According to HSE06-D3(BJ) on r2SCAN+rVV10 geometries, a bilayer of GaSe-type Ga2SSe (S-Ga-Ga-Se from the bottom) on GaS in AbbA AccA stacking (site letters run upward, cations lowercase and anions uppercase, layers constrained to equal in-plane lattice constants) (remark: not checked against measurements) has a potential step ΔV (upper minus lower vacuum) of 211.5 mV.
According to rev-vdW-DF2, a bilayer of ZrSSe (S-Zr-Se from the bottom) on SnS2 in AbC BcA stacking (sites lettered from the bottom, anions in capitals, strained to a common lattice) (remark: not checked against measurements) has a potential step ΔV (upper minus lower vacuum) of 58.4 mV, a frequency of the shearing vibration between rigid layers of 13.6 cm^-1 and a layer-breathing mode (LBM) frequency for rigid layers of 33.5 cm^-1.
According to HSE06-D3(BJ) on r2SCAN+rVV10 geometries, an AbbA BcA-stacked parallel MgCl<sub>2</sub>-on-GaS heterobilayer (site letters run upward, cations lowercase and anions uppercase, layers constrained to equal in-plane lattice constants) (remark: not checked against measurements) has a potential step ΔV (upper minus lower vacuum) of 88.2 mV.
At the HSE06-D3(BJ) on r2SCAN+rVV10 geometries level, a parallel bilayer of CdCl2 on SnSe2 in AbC BcA stacking (sites lettered from the bottom, anions in capitals, strained to a common lattice) (remark: not checked against measurements) shows a potential step ΔV (upper minus lower vacuum) of 50.0 mV.
According to optB86b-vdW, a bilayer of HfSSe (S-Hf-Se from the bottom) on SnS2 in AbC CaB stacking (sites lettered from the bottom, anions in capitals, strained to a common lattice) (remark: not checked against measurements) has a potential step ΔV (upper minus lower vacuum) of -90.5 mV.
According to rev-vdW-DF2, a bilayer of PtSSe (Se-Pt-S from the bottom) on PtSe2 midway between AbC AcB and AbC BaC stacking (sites lettered from the bottom, anions in capitals, strained to a common lattice) (remark: not checked against measurements) has a potential step ΔV (upper minus lower vacuum) of -691.2 mV.
At the rev-vdW-DF2 level, a PtSSe (Se-Pt-S from the bottom) on GaS bilayer in AbbA BaC stacking (site letters run upward, cations lowercase and anions uppercase, layers constrained to equal in-plane lattice constants) (remark: not checked against measurements) shows a potential step ΔV (upper minus lower vacuum) of -782.7 mV, a frequency of the shearing vibration between rigid layers of 14.4 cm^-1 and a layer-breathing mode (LBM) frequency for rigid layers of 28.5 cm^-1.
According to rev-vdW-DF2, two CdI<sub>2</sub>-type PbBr<sub>2</sub> monolayers stacked antiparallel in AbC AcB stacking (site order: bottom to top, uppercase = anion) (remark: not checked against measurements) has a potential step ΔV (upper minus lower vacuum) of -24.2 mV, a frequency of the shearing vibration between rigid layers of 13.0 cm^-1, a layer-breathing mode (LBM) frequency for rigid layers of 21.9 cm^-1 and a mean on-site electrostatic potential of the top layer with respect to that of the bottom layer of -26.7 mV.
At the optB86b-vdW level, a bilayer of α-In2Se3-type Al2Te3 (fourfold side down) midway between AbBcA BcCaB and AbBcA CaAbC stacking (sites lettered from the bottom, anions in capitals) (remark: not checked against measurements; rough, as the gap is nearly or fully closed) shows a potential step ΔV (upper minus lower vacuum) of -2104.7 mV.
According to HSE06-D3(BJ) on r2SCAN+rVV10 geometries, an antiparallel bilayer of H-WTe2 on GaS in AbbA BaB stacking (sites lettered from the bottom, anions in capitals, strained to a common lattice) (remark: not checked against measurements) has a potential step ΔV (upper minus lower vacuum) of -14.7 mV.
At the rev-vdW-DF2 in Quantum ESPRESSO on VASP's geometries level, a bilayer of H-MoSTe (Te-Mo-S from the bottom) on H-MoSTe (S-Mo-Te from the bottom) in AbA BaB stacking (site order: bottom to top, uppercase = anion) (remark: not checked against measurements; a Janus layer's step is sensitive to this code's pseudopotentials) shows a potential step ΔV (upper minus lower vacuum) of -0.4 mV.
At the HSE06-D3(BJ) on r2SCAN+rVV10 geometries level, a bilayer of GaSe-type GaInS2 (S-In-Ga-S from the bottom) on HfSe2 in AbC CaaC stacking (sites lettered from the bottom, anions in capitals, strained to a common lattice) (remark: not checked against measurements) shows a potential step ΔV (upper minus lower vacuum) of 438.4 mV.
At the rev-vdW-DF2 level, antiparallel bilayer MgBr<sub>2</sub> with AbC AcB stacking (site order: bottom to top, uppercase = anion) (remark: not checked against measurements) shows a potential step ΔV (upper minus lower vacuum) of -1.8 mV, a frequency of the shearing vibration between rigid layers of 14.4 cm^-1, a layer-breathing mode (LBM) frequency for rigid layers of 31.2 cm^-1 and a mean on-site electrostatic potential of the top layer with respect to that of the bottom layer of -1.6 mV.
At the optB86b-vdW level, a bilayer of α-In2Se3-type Ga2Te3 (fourfold side down) in AbBcA BaAcB stacking (sites lettered from the bottom, anions in capitals) (remark: not checked against measurements; rough, as the gap is nearly or fully closed; a layer's own planes slip at some shifts, so it may keep its form only by symmetry) shows a potential step ΔV (upper minus lower vacuum) of -866.3 mV, a frequency of the shearing vibration between rigid layers of 11.6 cm^-1 and a layer-breathing mode (LBM) frequency for rigid layers of 19.9 cm^-1.
According to optB86b-vdW, a bilayer of GaSe-type GaInS2 (S-In-Ga-S from the bottom) on GaSe in AbbA AbbA stacking (site letters run upward, cations lowercase and anions uppercase, layers constrained to equal in-plane lattice constants) (remark: not checked against measurements) has a potential step ΔV (upper minus lower vacuum) of 260.6 mV.
According to HSE06-D3(BJ) on r2SCAN+rVV10 geometries, ZrSSe (Se-Zr-S from the top) on ZrS<sub>2</sub> in the AbC AbC stacking (site letters run upward, cations lowercase and anions uppercase, layers constrained to equal in-plane lattice constants) (remark: not checked against measurements) has a potential step ΔV (upper minus lower vacuum) of -41.6 mV.
At the r2SCAN+rVV10 level, antiparallel bilayer CdCl<sub>2</sub> with AbC AcB stacking (site order: bottom to top, uppercase = anion) (remark: not checked against measurements) shows a potential step ΔV (upper minus lower vacuum) of -14.8 mV, a mean on-site electrostatic potential of the top layer with respect to that of the bottom layer of -13.9 mV and an interlayer electron transfer (bottom to top) of 0.17 ×10¹² cm⁻².
At the optB86b-vdW level, an antiparallel bilayer of H-WTe2 on HfS2 in AbC CbC stacking (site letters run upward, cations lowercase and anions uppercase, layers constrained to equal in-plane lattice constants) (remark: not checked against measurements; rough, as the gap is nearly or fully closed) shows a potential step ΔV (upper minus lower vacuum) of 473.3 mV.
According to optB86b-vdW, a bilayer of GaSe-type In2SSe (S-In-In-Se from the bottom) in AbbA BaaB stacking (site order: bottom to top, uppercase = anion) (remark: not checked against measurements) has a potential step ΔV (upper minus lower vacuum) of 393.0 mV, a frequency of the shearing vibration between rigid layers of 12.8 cm^-1 and a layer-breathing mode (LBM) frequency for rigid layers of 25.6 cm^-1.
According to HSE06-D3(BJ) on r2SCAN+rVV10 geometries, a bilayer of GaSe-type GaInS2 (S-Ga-In-S from the bottom) on ZrS2 midway between AbC AccA and AbC BaaB stacking (site letters run upward, cations lowercase and anions uppercase, layers constrained to equal in-plane lattice constants) (remark: not checked against measurements) has a potential step ΔV (upper minus lower vacuum) of -435.8 mV.
According to rev-vdW-DF2 in Quantum ESPRESSO on VASP's geometries, a parallel bilayer of CdI2-type ZnBr2 on SnS2 in AbC AbC stacking (sites lettered from the bottom, anions in capitals, strained to a common lattice) (remark: not checked against measurements) has a potential step ΔV (upper minus lower vacuum) of 140.6 mV.
At the r2SCAN+rVV10 level, a bilayer of PtSSe (S-Pt-Se from the bottom) in AbC AbC stacking (site order: bottom to top, uppercase = anion) (remark: not checked against measurements) shows a potential step ΔV (upper minus lower vacuum) of 1209.7 mV and an interlayer electron transfer (bottom to top) of 8.23 ×10¹² cm⁻².
According to HSE06-D3(BJ) on r2SCAN+rVV10 geometries, a bilayer of boron phosphide on WSSe (Se-W-S from the bottom) in AbA Cb stacking (sites lettered from the bottom, anions in capitals, strained to a common lattice) (remark: not checked against measurements) has a potential step ΔV (upper minus lower vacuum) of -566.0 mV.
According to optB86b-vdW, a bilayer of BiTeBr (Te-Bi-Br from the bottom) in AbC AbC stacking (site order: bottom to top, uppercase = anion) (remark: not checked against measurements) has a potential step ΔV (upper minus lower vacuum) of -1563.6 mV, a frequency of the shearing vibration between rigid layers of 13.2 cm^-1 and a layer-breathing mode (LBM) frequency for rigid layers of 21.7 cm^-1.